| crystal | space group | case | functional | remark | result |
|---|---|---|---|---|---|
| Ba3Sn2 | P43212 | (102) surface | r²SCAN | - | surface energy σ 0.5 J/m² |
| Br40Hg7SrTl24(103) slab | I-4m2, tetragonal | - | r²SCAN | perhaps lowered by a distortion | surface energy σ 0.1 J/m² |
| ilmenite-type BiNaO3 | - | - | r²SCAN | - | formation energy from the elements -1.3 eV atom⁻¹ |
| AlSc4Tl | P-6m2, hexagonal | - | GGA-PBEsol | - | formation energy from the elements -0.3 eV atom⁻¹ |
| CrO48Si23 | P1, triclinic | - | r²SCAN | - | formation energy from the elements -2.9 eV atom⁻¹ |
| Ni2RhTi | P4/mmm, tetragonal | - | r²SCAN | - | site magnetic moment (max.) 0.43 μB; μ_0M 0.17 T; Fermi-level spin polarization magnitude 60 %; energy change from FM to the most stable non-FM ordering 22 meV per magnetic atom |
| gittinsite (CaO7Si2Zr) | - | - | GGA-PBEsol | - | formation energy from the elements -3.2 eV atom⁻¹ |
| Br6Cs2O18Pd | R-3, rhombohedral | - | r²SCAN | - | calculated energy band gap 2.4 eV |
| CuGa2Li2 | R-3m, rhombohedral | - | r²SCAN | - | ρ 5.31 g cm⁻³; energy above the convex hull of competing phases 36 meV/atom; energy of cohesion 2.82 eV atom⁻¹; density of states at the Fermi level 0.18 per eV per atom |
| O14Pb5Ti5 | P1, triclinic | - | GGA-PBEsol | - | magnetic moment 0.0 μB/atom |
| Zr2Fe2Co15 | R-3m | - | r²SCAN | - | ρ 8.48 g cm⁻³; energy above the convex hull of competing phases 55 meV/atom; energy of cohesion 4.91 eV atom⁻¹; density of states at the Fermi level 0.76 per eV per atom |
| GaMn6N2Zn | Fm-3m, cubic | - | r²SCAN | - | shear modulus μ 73 GPa; Young's modulus 182 GPa |
| Ag16Hg7Se32Sn8V | P1, triclinic | - | HSE | - | calculated energy band gap 0.3 eV |
| pyrochlore O7Tb2Ti2 | - | - | HSEsol | - | formation energy from the elements -3.6 eV atom⁻¹ |
| Y2O2Te | I4/mmm | (100) surface | r²SCAN+rVV10 | - | semilocal ionisation potential IP = E_vac − E_V 4.02 eV; electron affinity χ from a semilocal functional 2.59 eV |
| Hf2Ga | I4/mcm | (211) surface | r²SCAN | - | work function Φ 4.2 eV |